Calculated properties

Calculations on the reaction OH* + aniline → NHPh* + H2O on non-crystalline InGaZnO₄ with 6.9 surface OH groups per square nanometer (1.16 nm² supercell, gas pressure 10 Pa) with transition-state theory on r2SCAN+rVV10 (remark: not checked against measurements; one patch of a glass that a learned potential made; other bonds change too; the slab has a lower form) yield a −k_B d ln k_des/d(1/T) of the gaseous product at 250 °C of 1.02 eV, a log10 of the frequency factor for desorption of the gaseous product in s⁻¹ at 250 °C of 17.2 and a log10 of the rate coefficient for desorption of the gaseous product in s⁻¹ at 250 °C of 7.4.